Computed values

DFT-PBEsol gives In2Si25C27 (R3m, rhombohedral) (far configuration) a d_min(In–In) of 5.400 angstrom.
DFT-r2SCAN gives InGe14Si3 (P3) (far pair) a d_min(In–In) of 4.680 angstrom.
DFT-PBE gives the indium gallium antimonide InGa7Sb8 (Cm, monoclinic) (two solute atoms near each other) a d_min(In–In) of 4.481 angstrom.